DFT results

According to r²SCAN, Y4MgAl3 (P4/mmm) has a cell volume per atom of 24.1 Å³ per atom.
At the r²SCAN level, Fe11 Si1 Y1 (C2/m) shows a logarithmic derivative of the magnetic moment with respect to volume of 0.75 and an incompressibility K of 130 GPa.
At the r²SCAN level, CaY3S4 (I4/mmm) shows a formation energy from the elements of -2.30 eV atom⁻¹.
At the r2SCAN+rVV10 level, LiSrTeBr (R-3m) shows a CBM effective mass of 0.54 m0.